Simulation summary

Within r2SCAN, orthorhombic KPdBrF2 (Cmcm) is found to have a cell volume per atom of 19 A^3/atom.

triclinic CuIn3Se5 (P1) was studied in r²SCAN+rVV10, where its cell volume per atom equals 27 A^3/atom.

Within r2SCAN, cubic ScZrCoZn (F-43m) is found to have a cell volume per atom of 17 A^3/atom.

CoAuSn2 (P-3m1) was studied in r2SCAN, where its cell volume per atom equals 19 A^3/atom.